Task: estimate the MS2 result for α-MnS.
Answer: unit-cell edge length a 5.147 Å
In experiments on it, a = 5.221 Å (rock salt, 299 K).

Task: estimate the BEEF-vdW result for Pb (Fm-3m).
Answer: isotropic modulus of rigidity 11.0 GPa, polycrystalline elastic modulus E 30.0 GPa, isotropic Poisson ratio ν 0.361, stiffness matrix element C11 43.8 GPa, stiffness matrix element C12 32.0 GPa and stiffness matrix element C13 32.0 GPa
In experiments on Pb (Fm-3m), the shear modulus is 5.5 GPa (typical value), the Young's modulus is 15.89 GPa, the Poisson's ratio is 0.44 (fcc), the C11 is 49.66 GPa (fcc, single crystal, 296 K, adiabatic) and the C12 is 42 GPa (single crystal, 298 K).